DFT results

- gas-phase dissociative electron attachment e⁻ + AsMe2(NHMe) → AsMe(NHMe) + CH3⁻: ωB97M-V//ωB97X-D3(BJ) (remark: not checked against measurements) thermochemical onset at 0 K 2.55 eV